With DFT-PBEsol, we obtain for HfZr3 in P-6m2 a density of states N(E) averaged over approximately E_F ± 0.2 eV of 0.977 states/eV per atom and an avg. Fermi velocity v_F of 3.068 10⁵ m/s.